Calculated properties

We ran HSE on Ru substituting for Rh (Ru$_{Rh}$) in BiRhF$_{6}$ [R-3, #148] (1 out of 4) (remark: doubtful: it relaxed to a cell whose proportions differ from the given one's by over 8%) and found that its substitutional energy is -0.1 eV.

We ran optPBE-vdW on In substituting for Pt (In$_{Pt}$) in Pt$_{2}$B [P6$_{3}$/mmc, #194] (1 out of 16) (remark: doubtful: it includes the strain energy of another functional's geometry) and found that its substitutional energy is -0.2 eV.

When Pb substituting for Al (Pb$_{Al}$) (site 3 of 4) in GaAl$_{2}$N$_{2}$P [P3m1, #156] (1 out of 16) is calculated with r²SCAN+SOC, the substitutional energy is 3.8 eV.

When Zn substituting for As (Zn$_{As}$) in enargite (Cu$_{3}$AsS$_{4}$) (1 out of 4) is calculated with r²SCAN+rVV10, the substitutional energy is -0.9 eV.